Computed values

| Compound | System | Method | Remark | Result |
|---|---|---|---|---|
| Ta(NMe2)5 adsorbed on α-quartz SiO2(0001) with 9.7 geminal silanols per nm² | coverage 0.70 per nm², intact | r²SCAN+rVV10 | - | net Bader charge on the adsorbate 0.03 e; vacuum level shift on adsorption -0.24 eV |
| SO₂ on clean anatase TiO₂(101) | coverage 0.86 per nm², intact | r²SCAN+rVV10 | - | net Bader charge on the adsorbate -0.09 e; vacuum level shift on adsorption 0.09 eV |
| SiH2(NHtBu)2 adsorbed on chlorinated monoclinic HfO2(-111), with 2.3 terminal Cl and 6.9 bridging Cl per nm² | coverage 0.76 per nm², intact | r²SCAN+rVV10 | - | net Bader charge on the adsorbate 0.02 e; vacuum level shift on adsorption -0.03 eV |
| MoF on Mo(110) | - | rev-vdW-DF2 | - | net Bader charge on the adsorbate -0.12 e; work function change on adsorption (one adsorbate per 1.12 nm²) 0.58 eV; highest harmonic wavenumber of the adsorbate 613 cm-1 |
| aniline adsorbed on bare θ-TaN(0001), ending in Ta | coverage 1.12 per nm², intact | r²SCAN+rVV10 | the surface is metastable, as it has a lower form | net Bader charge on the adsorbate -2.11 e; work function change on adsorption -1.65 eV |
| Ti(CH3NCH2)(N(CH3)2)3 adsorbed on Al-terminated Al3Ti(110) | - | rev-vdW-DF2 | - | net Bader charge on the adsorbate -1.29 e; work function change on adsorption (one adsorbate per 1.87 nm²) -0.77 eV; highest harmonic wavenumber of the adsorbate 3047 cm-1 |
| OH adsorbed on Ni/Si-terminated NiSi(111) | - | rev-vdW-DF2 | - | net Bader charge on the adsorbate -0.81 e; work function change on adsorption (one adsorbate per 1.16 nm²) -0.10 eV; highest harmonic wavenumber of the adsorbate 3694 cm-1 |
| AlEt3 adsorbed on bare TiN(100) | coverage 0.86 per nm², intact | r²SCAN+rVV10 | - | net Bader charge on the adsorbate 0.03 e; work function change on adsorption 0.18 eV |
| CH₃CH(CH₃)N on Cu(111) | - | rev-vdW-DF2 | - | net Bader charge on the adsorbate -0.66 e; work function change on adsorption (one adsorbate per 0.9 nm²) -0.48 eV; highest harmonic wavenumber of the adsorbate 3009 cm-1 |
| Al/Rh-terminated RhAl(110) with adsorbed Al(CH₃)F | - | rev-vdW-DF2 | - | net Bader charge on the adsorbate 0.37 e; work function change on adsorption (one adsorbate per 1.01 nm²) -0.06 eV; highest harmonic wavenumber of the adsorbate 3014 cm-1 |
| SiCl on Si-terminated hexagonal MoSi₂(101̄1) | - | rev-vdW-DF2 | - | net Bader charge on the adsorbate -0.12 e; work function change on adsorption (one adsorbate per 1.07 nm²) 0.06 eV; highest harmonic wavenumber of the adsorbate 521 cm-1 |
| (benzene)(1,3-cyclohexadiene)ruthenium adsorbed on hydroxylated monoclinic ZrO2(-111), with 4.5 bridging OH per nm² | coverage 0.75 per nm², intact | r²SCAN+rVV10 | - | net Bader charge on the adsorbate 0.03 e; vacuum level shift on adsorption -0.50 eV |
| WF₆ on bare, buckled-dimer Si₀.₅Ge₀.₅(100) with p(2×2) periodicity | coverage 0.82 per nm², intact | r²SCAN+rVV10 | the gap nearly closes, so it's sensitive to the cell and method; one random arrangement of the alloy; at best metastable, as a reacted form is lower in r2SCAN+rVV10 | net Bader charge on the adsorbate -0.93 e; vacuum level shift on adsorption 0.13 eV; magnitude of the adsorbate's Hirshfeld spin moment 1.00 μB |
| CF3COOH adsorbed on hydroxylated α-Al2O3(0001), with 15.3 bridging OH per nm² | coverage 0.73 per nm², intact | r²SCAN+rVV10 | partly dissociated, with a bond stretched by over 18% | net Bader charge on the adsorbate -0.13 e; vacuum level shift on adsorption 0.96 eV |
| O(ads) on Ru(0001) precovered with C5H5 at 1.3 groups/nm² | 1.59 nm² cell | rev-vdW-DF2 | - | net Bader charge on the adsorbate -0.88 e; work function change on adsorption 0.03 eV; highest harmonic wavenumber of the adsorbate 460 cm-1 |
| CHNH2 adsorbed on Al-terminated Al3Ta(110) | - | rev-vdW-DF2 | - | net Bader charge on the adsorbate -1.36 e; work function change on adsorption (one adsorbate per 1.4 nm²) -0.41 eV; highest harmonic wavenumber of the adsorbate 3345 cm-1 |
| CO-precovered Ir(111) (5.6 CO per nm²) with adsorbed IrH(PF₃)₃ | 1.61 nm² cell | rev-vdW-DF2 | - | net Bader charge on the adsorbate 0.04 e; work function change on adsorption -0.07 eV; highest harmonic wavenumber of the adsorbate 1425 cm-1 |
| atomic O adsorbed on Rh(111) precovered with 9.9 CO per nm² | 1.01 nm² cell | rev-vdW-DF2 | - | net Bader charge on the adsorbate -0.72 e; work function change on adsorption -0.09 eV; highest harmonic wavenumber of the adsorbate 499 cm-1 |
| SiHF on the Si-terminated (101̄2) surface of TaSi₂ | - | rev-vdW-DF2 | the surface itself rearranges | net Bader charge on the adsorbate -0.38 e; work function change on adsorption (one adsorbate per 1.53 nm²) 0.08 eV; highest harmonic wavenumber of the adsorbate 1463 cm-1 |
| BF₃ adsorption on Si(100)-2×1 with a single F on each atom of every dimer | coverage 0.85 per nm², intact | r²SCAN+rVV10 | - | net Bader charge on the adsorbate -0.03 e; vacuum level shift on adsorption 0.00 eV |
| Cu(cod) adsorbed on Al-terminated θ-CuAl2(001) | cod: 1,5-cyclooctadiene | rev-vdW-DF2 | - | net Bader charge on the adsorbate -1.86 e; work function change on adsorption (one adsorbate per 1.46 nm²) -0.46 eV; highest harmonic wavenumber of the adsorbate 3031 cm-1 |
| EtSH adsorbed on hydroxylated bixbyite In2O3(111), with 3.4 bridging OH per nm² | coverage 0.56 per nm², intact | r²SCAN+rVV10 | at best metastable, as a reacted form is lower in r2SCAN+rVV10 | net Bader charge on the adsorbate 0.09 e; vacuum level shift on adsorption -0.30 eV |
| NF3 adsorbed on bare β-Ga2O3(010) | coverage 0.73 per nm², intact | r²SCAN+rVV10 | the surface is metastable, as it has a lower form; at best metastable, as a reacted form is lower in r2SCAN+rVV10 | net Bader charge on the adsorbate 0.02 e; vacuum level shift on adsorption -0.34 eV |
| SiI2OC(CH3)(CHC(CH3)(O)) adsorbed on Si-terminated NiSi2(111) | - | rev-vdW-DF2 | - | net Bader charge on the adsorbate -1.46 e; work function change on adsorption (one adsorbate per 1.54 nm²) -0.01 eV; highest harmonic wavenumber of the adsorbate 3071 cm-1 |
| Al/Ir-terminated IrAl(110) with adsorbed CH₃CCHCCH | - | rev-vdW-DF2 | - | net Bader charge on the adsorbate -1.07 e; work function change on adsorption (one adsorbate per 1.02 nm²) -0.88 eV; highest harmonic wavenumber of the adsorbate 3007 cm-1 |
| AlCl4 adsorbed on Al/Co-terminated CoAl(110) | - | rev-vdW-DF2 | a bond is so stretched that an adsorbate may be little more than its pieces; some starts fell apart, so it may be short-lived | net Bader charge on the adsorbate -0.95 e; work function change on adsorption (one adsorbate per 0.91 nm²) 0.52 eV; highest harmonic wavenumber of the adsorbate 506 cm-1 |
| SiCl2N(C(CH3)(NCH(CH3)2))(CH(CH3)2) adsorbed on Ni-terminated δ-Ni2Si(100) (axes b < a < c) | - | rev-vdW-DF2 | - | net Bader charge on the adsorbate -0.10 e; work function change on adsorption (one adsorbate per 1.57 nm²) -0.74 eV; highest harmonic wavenumber of the adsorbate 3066 cm-1 |
| atomic H adsorbed on bare zinc-blende ZnS(110) | coverage 0.82 per nm² | r²SCAN+rVV10 | a bond of the surface opens | net Bader charge on the adsorbate -0.01 e; vacuum level shift on adsorption -0.21 eV; magnitude of the adsorbate's Hirshfeld spin moment 0.01 μB |
| NH₂ on an otherwise clean Ta(110) surface | coverage 0.81 per nm², intact | r²SCAN+rVV10 | - | net Bader charge on the adsorbate -0.66 e; work function change on adsorption -0.38 eV; magnitude of the adsorbate's Hirshfeld spin moment 0.00 μB |
| AlH2(N(CH3)3) adsorbed on Al-terminated γ-TiAl(110) | - | rev-vdW-DF2 | - | net Bader charge on the adsorbate -0.72 e; work function change on adsorption (one adsorbate per 1.37 nm²) -1.16 eV; highest harmonic wavenumber of the adsorbate 3049 cm-1 |
| TiCl4 adsorbed on a free sheet of graphene | coverage 0.77 per nm², intact | r²SCAN+rVV10 | - | net Bader charge on the adsorbate -0.05 e; work function change on adsorption 0.54 eV |
| cyclic adsorbate cyclo[C(CH₃)N(CH₃)SiHN(CH₃)] on a Co(0001) slab | - | rev-vdW-DF2 | - | net Bader charge on the adsorbate -0.07 e; work function change on adsorption (one adsorbate per 0.85 nm²) -1.40 eV; highest harmonic wavenumber of the adsorbate 3033 cm-1 |